DFT results

When an O atom (of a hydroxyl; neighbours In at 2.18 Å (which has 5 O), In at 2.20 Å (6 O); H at 0.970 Å; 0.97 Å from the defect) at interstitial H (charge +1; as a hydroxyl; nearest metals In at 2.6 Å, In at 2.6 Å, Ga at 2.8 Å, Zn at 3.4 Å and In at 3.5 Å) in low-density a-InGaZnO4 (ρ = 4.75 g/cm³) is calculated with r2SCAN with a full core hole (remark: such values missed their lab check; a learned potential made the glass), the O K-edge NEXAFS onset shift referenced to the same atom without the defect is 2.36 eV and the centre-of-gravity shift of the O K-edge absorption spectrum with respect to the same atom in the defect-free cell is 1.36 eV.
We ran DFT (r2SCAN) on an O atom (bonded to 1 In and 3 Zn; 3.57 Å from the defect) at interstitial H (charge -1; as H on metal; nearest metals Zn at 1.6 Å, Zn at 1.8 Å, Zn at 2.3 Å, Zn at 3.1 Å and In at 3.3 Å) in a-In-Zn-O (cation ratio In:Zn = 1:2) (remark: such values missed their lab check; a learned potential made the glass; usually not the lowest form at this charge; includes a lasting rearrangement of the glass; the sign means little, as η is near 1) and found that its ¹⁷O quadrupolar coupling constant C_Q is -2.17 MHz and its quadrupole asymmetry parameter η is 0.93.
When the reaction CHC* → CH* + C* on Al/Sc-terminated Al3Sc(111) precovered with 13.8 N per nm² (surface cell area 1.16 nm²) is calculated with rev-vdW-DF2 (remark: the layer has a lower arrangement that the search missed; the barrier may be too high, as the path starts above the reactants' lowest state; the surface itself rearranges; counts from the reactant's rearranged layer; the top may be too high, as its layer is in a higher form than the reactant's; the layer is metastable), the C···C distance in the TS, breaking bond is 2.16 Å, the ν‡ (magnitude of the imaginary frequency, fixed slab) is 374 cm-1, the Bader charge on the adsorbate in the transition state (net) is -3.61 e and the zero-point vibrational energy correction to the forward reaction barrier is -0.09 eV.
We ran harmonic transition-state theory on RPBE//rev-vdW-DF2 on the reaction cyclo[CH2CHCHCHCHCH]* → C6H6* + H* on Si-terminated tetragonal MoSi2(112) and found that its log10 of the forward rate coefficient in s⁻¹ at 200 °C is 9.7, its log10 of the forward rate coefficient in s⁻¹ at 300 °C is 10.6, its log10 of the forward rate coefficient in s⁻¹ at 400 °C is 11.2 and its log10 of the reverse reaction rate per site in s⁻¹ at unit coverages and 300 °C is 6.7.
When Si-terminated TiSi(210) (lattice constants b < c < a) with adsorbed SiH2I2 is calculated with detailed balance with unit sticking on RPBE//rev-vdW-DF2 (remark: the same calculation in rev-vdW-DF2 missed its lab check on binding energies; some starts fell apart, so it may be short-lived), the lg(k_des/s⁻¹) at T = 200 °C is 9.4, the lg(k_des/s⁻¹) at T = 300 °C is 10.7 and the lg(k_des/s⁻¹) at T = 400 °C is 11.6.
We ran RPBE ΔSCF on r2SCAN+rVV10 geometries on a Mo atom (bonded to 6 F) of intact adsorbed MoF6 on clean Mo(110) (adsorption density 0.89 nm⁻²) (remark: not checked against measurements; at best metastable, as a reacted form is lower; about the mean of a spin-split line; less sure for a transition metal in a compound) and found that its XPS chemical shift of Mo 3d5/2 vs. Mo bonded to 6 F in MoF6(g) (adsorbate-free surface work function added) is -8.56 eV.
We ran DFT (r2SCAN) on an O atom (neighbours Zn at 1.98 Å (which has 5 O), Zn at 1.99 Å (5 O), Zn at 2.00 Å (5 O), In at 2.12 Å (5 O)) in amorphous indium gallium zinc oxide with an atomic ratio of In:Ga:Zn = 5:1:6 (non-defective cell, melt-quench realization 4) (remark: not checked against measurements; a learned potential made the glass) and found that its initial-state O 1s core-level binding energy shift relative to the O average in the defect-free film is 0.04 eV.
When F/Ge(100), coverage 7.8 F nm⁻², adsorbed on the clean p(2×2) buckled-dimer reconstruction (1.28 nm² surface cell) is calculated with r2SCAN+rVV10 (remark: a rebuilt layer, which a real surface needn't reach), the average Bader charge, before surface modification, on surface Ge atoms that receive 1 added F is 0.06 e, the post-modification mean Bader charge of surface Ge bound to 1 added F is 0.73 e, the pre-modification average Ge–Ge back-bond distance (bonds that remain unbroken) at surface Ge sites that bind 1 added F is 2.491 Å and the mean d(Ge–Ge) of intact back bonds, post-modification, surface Ge with 1 added F is 2.484 Å.